DFT results

Compound; Symmetry; Theory; Position of the strongest infrared absorption band [cm⁻¹]; Intensity of the strongest IR band [km/mol]; sum of infrared (IR) band intensities [km/mol]; Frequency of the highest polar LO mode [cm⁻¹]
bismuth pentafluoride; I4/m; r2SCAN+rVV10 and r2SCAN; 444; 427; 1090; 627
AsCaNSr2; P4/mmm; r2SCAN+rVV10 and r2SCAN; 313; 2619; 5162; 424